Calculated properties

* Zn₃Mg₃Se₂Te₄ in Cm, monoclinic: GGA-PBEsol theoretical density 4.570 g/cm³, mean nearest-neighbour distance 2.572 Å, cell parameter a 16.21 Å, b lattice parameter 4.287 Å, c-axis lattice parameter 10.17 Å, β (conventional cell) 105.6 degrees
* In₃GaNPAs₂ in Cm, monoclinic: r²SCAN theoretical density 5.596 g/cm³, mean nearest-neighbour distance 2.245 Å, cell parameter a 7.982 Å, b lattice parameter 8.068 Å, c-axis lattice parameter 6.849 Å, β (conventional cell) 125.0 degrees